| Formula | Symmetry | Functional | Remark | Magnetization M [μB/atom] |
|---|---|---|---|---|
| SrW2O7 | P-1 | r2SCAN | - | 0.00 |
| RuO3 | P21, #4 | r²SCAN+rVV10 | - | 0.00 |
| LaScHfO5 | C2/m, #12 | r2SCAN | - | 0.00 |
| NaLi5S3 | Imm2, #44 | r²SCAN+rVV10 | - | 0.00 |
| CdSn5Sb2 | I-42m, #121 | r²SCAN+rVV10 | - | 0.00 |
| perovskite CaTcO3 | - | SCAN | - | 0.00 |
| Ta2ON2 | P2/m, #10 | r2SCAN | - | 0.00 |
| RuSF2 | P21/c, #14 | r²SCAN+rVV10 | the magnetic order is undecided | 0.11 |
| CaPt3P2F2 | Pc, #7 | r2SCAN | the magnetic order is undecided | 0.01 |
| Ta2MnIr3GaGe2 | P3m1, #156 | r2SCAN | - | 0.00 |
| B33 ZrPt | - | r2SCAN | - | 0.00 |
| YMn2AlZr2N6 | Cm, #8 | r2SCAN | - | 0.00 |
| beta-V2N | P-31m | r2SCAN | - | 0.00 |
| MgHf4B6 | P-6m2, #187 | r2SCAN | - | 0.00 |
| Sn2GeSi | P21/m, #11 | r2SCAN | - | 0.00 |
| SrMn3HfN5 | Cmc21, #36 | r2SCAN | - | 0.00 |